First-principles data

PBEsol+DMFT run on V3Pt5 [Cmmm] finished: largest long-lived d-shell local moment in the paramagnetic state = 0.624 μB, largest unscreened (instantaneous) d-shell local moment = 2.008 μB, quasiparticle mass enhancement factor m*/mb = 1.409
PBEsol+DMFT run on VTi3Te8 [R-3m, #166] finished: largest long-lived d-shell local moment in the paramagnetic state = 1.554 μB, largest unscreened (instantaneous) d-shell local moment = 2.335 μB, quasiparticle mass enhancement factor m*/mb = 2.054
PBEsol+DMFT run on NbO [Pm-3m, #221], -0.75% [111] uniaxial strain finished: largest long-lived d-shell local moment in the paramagnetic state = 0.119 μB, largest unscreened (instantaneous) d-shell local moment = 1.582 μB, quasiparticle mass enhancement factor m*/mb = 1.132
PBEsol+DMFT run on TaW5Mo4 [P4/mmm], +3% biaxial strain in the (001) plane finished: largest long-lived d-shell local moment in the paramagnetic state = 0.046 μB, largest unscreened (instantaneous) d-shell local moment = 1.726 μB, quasiparticle mass enhancement factor m*/mb = 1.036
PBEsol+DMFT run on MoNi7 [Fm-3m, #225] finished: largest long-lived d-shell local moment in the paramagnetic state = 0.432 μB, largest unscreened (instantaneous) d-shell local moment = 1.802 μB, quasiparticle mass enhancement factor m*/mb = 1.831
PBEsol+DMFT run on TiTa4W5 [P4/mmm, #123] finished: largest long-lived d-shell local moment in the paramagnetic state = 0.142 μB, largest unscreened (instantaneous) d-shell local moment = 1.594 μB, quasiparticle mass enhancement factor m*/mb = 1.022
PBEsol+DMFT run on TiMo2Se2Te4 [P-6m2] finished: largest long-lived d-shell local moment in the paramagnetic state = 0.154 μB, largest unscreened (instantaneous) d-shell local moment = 1.784 μB, quasiparticle mass enhancement factor m*/mb = 1.122
PBEsol+DMFT run on TiMn2S6 [C2/m], at 1 GPa finished: largest long-lived d-shell local moment in the paramagnetic state = 2.743 μB, largest unscreened (instantaneous) d-shell local moment = 3.048 μB
PBEsol+DMFT run on HfV3Cd2C2 [P3m1] finished: largest long-lived d-shell local moment in the paramagnetic state = 0.301 μB, largest unscreened (instantaneous) d-shell local moment = 1.841 μB, quasiparticle mass enhancement factor m*/mb = 1.225
PBEsol+DMFT run on MgLa2CrO6 [R-3, #148], biaxially strained by -0.8% in the (0001) plane finished: largest long-lived d-shell local moment in the paramagnetic state = 1.936 μB, largest unscreened (instantaneous) d-shell local moment = 2.278 μB
PBEsol+DMFT run on Ba3HfMn2O9 [P-3m1, #164], [0001], [11-20] shear strain component = +1.5% finished: largest long-lived d-shell local moment in the paramagnetic state = 2.980 μB, largest unscreened (instantaneous) d-shell local moment = 3.180 μB
PBEsol+DMFT run on MgCoIrSn [F-43m, #216] finished: largest long-lived d-shell local moment in the paramagnetic state = 0.450 μB, largest unscreened (instantaneous) d-shell local moment = 1.397 μB, quasiparticle mass enhancement factor m*/mb = 1.781